formula & case & method & shortest F-Al bond length between adsorbate and surface [angstrom] \\
\hline
atomic fluorine on the bare NiAl(110) surface & surface coverage 1.08 /nm² & r2SCAN+rVV10 & 1.68 \\